With DFT (PBEsol), we obtain for Ir1 Ta1 [Cmcm] a N(E) within ~0.2 eV of E$_{F}$ of 0.599 states/eV per atom, a Fermi velocity averaged over the Fermi surface of 4.207 10⁵ m/s, a Hill-averaged shear modulus G$_{H}$ of 95.13 GPa, a Young's modulus (Voigt–Reuss–Hill average) of 256.5 GPa, a direction-averaged ω$_{p}$ of 4.619 eV and a directionally averaged resistivity–mean free path product of 11.68 10⁻¹⁶ Ω m².